Computed values

r²SCAN+rVV10 predicts that LiInTe₂ (lithium indium ditelluride) [P4̄m2] has a formation energy per atom of -0.74 eV atom⁻¹.
r²SCAN gives SrIr₅Ge₃ [P6₃/m] a formation energy per atom of -0.43 eV atom⁻¹.